Simulation summary

1. amorphous HfO2 with 6.7 OH per nm², surface Hf atom (bonded to 6 O and H; 3.8 Å below the adsorbate-free surface's top heavy atom; one of 2 alike) beside intact adsorbed BH3, coverage 0.84 per nm²: HSE06 ΔSCF on r2SCAN+rVV10 geometries (remark: its lab check passed, but had no case like this; one small patch, and a learned potential made the glass; less sure for a transition metal in a compound) Hf 4f7/2 CLS relative to the substrate component 0.01 eV